First-principles data

With LDA, we obtain for RhCu (No. 221) (12 GPa) a volume per atom of 11.7 Å3/atom. With PBEsol, we obtain for ZrTi₂N₃ (No. 164) (P3m1-ordered, unlike-pair fraction 17%) an electronic density of states near the Fermi level (within about 0.4 eV) of 0.371 states/eV per atom and a relative energy vs. the P-3m1 ordering with 33% heteroatomic pairs of 1.225 meV/atom.